Calculated properties

1. scandium carbide Sc2C (P-3m1, No. 164), dilute Y impurity: r2SCAN Sc-site substitutional solution enthalpy of Y 0.17 eV, E_sol(Y_Sc) at the solubility limit 0.22 eV, relaxation volume of Y on the Sc site 5.8 Å^3, Y–vacancy binding energy for Y on the Sc site 0.11 eV